4H-SiC (P6_3mc), erbium dopant on a carbon site, 2a site, CN = 4 (Si), d_avg = 1.89 Å by DFT (r2SCAN) => d_min(Er–Si), q = +2 2.34 Å, magnitude of the Er displacement from its lattice site for defect charge +2 0.98 Å, d_min(Er–Si), q = +1 2.35 Å, magnitude of the Er displacement from its lattice site for defect charge +1 0.96 Å, d_min(Er–C), q = -1 2.41 Å, magnitude of the Er displacement from its lattice site for defect charge -1 0.95 Å